Simulation summary

- NaMgAs (P4/nmm): DFT (r2SCAN) formation energy -0.79 eV per atom
- Mg3Nb6O11 (P-3m1): DFT (r2SCAN) density 5.66 g/cm³, energy above competing phases -18 meV/atom, cohesive energy 6.43 eV/atom
- CsTlO (C2/m): r²SCAN+rVV10 formation energy -1.13 eV per atom
- KCuI4 (Cm): r²SCAN+rVV10, for the best-conducting or the mean polarisation photon energy at which transitions between bands give an ε2 of 1 for the best-conducting or the mean polarisation 0.82 eV, energy of the lowest plasmon for the best-conducting or the mean polarisation 3.94 eV
- InGaO3 (R3c): DFT (r2SCAN) calculated band gap 2.44 eV [expt.: InGaO3 (β-Ga2O3 type, C2/m): band gap = 3.3 eV (approximate)]
- Y4Nb3VO16 (P-4): r²SCAN+rVV10 formation energy -3.46 eV per atom
- (NO2)PF6 (R-3): optB86b-vdW net magnetic moment 0.00 μB per atom
- NaY(IO3)4 (Cc): r²SCAN+rVV10 net magnetic moment 0.00 μB per atom
- CuBeAlTe3 (I-42d): DFT (r2SCAN) density 5.17 g/cm³, energy above competing phases 17 meV/atom, cohesive energy 3.44 eV/atom
- ordered KNa0.5Li0.5SO4 (P3): DFT (r2SCAN) net magnetic moment 0.00 μB per atom
- Li2SbBr4 (I4/mmm): DFT-PBE volume 27.7 Å³ per atom
- CaAlH (P4/nmm): DFT (r2SCAN) formation energy -0.30 eV per atom
- BaCaF6 (P2/m): r²SCAN+rVV10 density 4.36 g/cm³, energy above competing phases 109 meV/atom, cohesive energy 4.33 eV/atom
- Sc3Zr2S4 (P-3m1): DFT-PBEsol logarithmic mean energy of the phonons that couple 18.8 meV, London penetration depth without defects 58 nm, coherence length without defects 143 nm, spread of the superconducting gap over the Fermi surface 69 %, product of λ and the phonons' mean square energy 298 meV²
- Li9Sr2Cu2N5 (Cmmm): DFT (r2SCAN) formation energy -0.48 eV per atom
- LiIrGa (P6_3/mmc): DFT (r2SCAN) share of sunlight that a flat surface absorbs 37 %, plasmonic quality −ε1/ε2 at 633 nm 0.54, reflectance at 633 nm 61 %, transmittance of daylight through a film 10 nm thick 30 %, contrast of the reflectance between polarisations at 633 nm 22 points, ratio of the second-greatest to the greatest of the three principal plasma energies 1
- Ba3PbN (P4/mmm): DFT (r2SCAN) (remark: the magnetic order is undecided) net magnetic moment 0.16 μB per atom
- CsTaB6O12 (R-3c): hybrid DFT (HSE06) calculated band gap 6.46 eV
- Ca2C6P (P-3m1): r²SCAN+rVV10 density 2.48 g/cm³, energy above competing phases -53 meV/atom, cohesive energy 6.49 eV/atom, states at Fermi level 0.17 per eV per atom
- MnCoCuGe2 (Pmma): DFT (r2SCAN) spin polarisation of the current, negative for the minority spin 0.0 %, lowest plasma frequency of any direction 2.16 eV, highest plasma frequency of any direction 4.95 eV, resistivity times mean free path 17.2 10⁻¹⁶ Ω m², resistivity times mean free path, along the best axis 9.4 10⁻¹⁶ Ω m², resistivity times mean free path, along the worst axis 33.3 10⁻¹⁶ Ω m²
- Ba2HgWO6 (R-3): DD-r²SCANH with spin-orbit coupling excess of the least direct gap over the band gap by DD-r2SCANH 0.63 eV
- NaCa3SiSb (Pmc2_1): DFT (r2SCAN) net magnetic moment 0.00 μB per atom
- mercury diiodide (I-42d): r²SCAN+rVV10 formation energy -0.33 eV per atom [expt.: HgI2 (tetragonal, P42/nmc): formation enthalpy = -105.4 kJ/mol (298 K)]
- BaNiSi (Pnma): r²SCAN+rVV10 share of sunlight that a flat surface absorbs 52 %, plasmonic quality −ε1/ε2 at 633 nm 0.00, reflectance at 633 nm 45 %, transmittance of daylight through a film 10 nm thick 43 %, contrast of the reflectance between polarisations at 633 nm 27 points